Computed values

hybrid DFT (HSE06) run on hexagonal LuAP (LuAlO3) [P63/mmc] finished: theoretical min. direct gap = 5.66 eV, ρ = 7.32 g/cm³ [experimental value: LuAlO3 (perovskite, Pnma): density 8.34 g/cm³ (single crystal)]